Computed values

PBEsol on HSE06 geometries run on diamond-cubic Ge (Fd-3m), O_i–N_Ge complex, at the measured lattice, charge 0, spin 1/2, about C1 symmetry, nucleus: Ge with 4 Ge at 2.45 Å, 6.17 Å from the atom with the most spin (remark: the isotropic part lacks core polarization) finished: isotropic ⁷³Ge hyperfine constant = -12.3 MHz, ⁷³Ge dipolar hyperfine constant T (A∥ = a_iso + 2T) = -0.91 MHz
r²SCAN on HSE06 geometries run on rutile GeO2, V_O–Si_Ge complex, charge +1, spin 1/2, about C2v symmetry, nucleus: Ge with 6 O at 1.88 to 1.93 Å, 3.41 Å from the atom with the most spin (remark: this charge is never the stable one; the isotropic part lacks core polarization) finished: isotropic ⁷³Ge hyperfine constant = -45.0 MHz, ⁷³Ge dipolar hyperfine constant T (A∥ = a_iso + 2T) = -1.46 MHz